DFT results

| compound | space group | method | V/N [Å³ per atom] |
|---|---|---|---|
| RuMoSi₄ | No. 123 | DFT-PBEsol | 14.8 |
| MoAg | No. 65 | TPSS | 16.0 |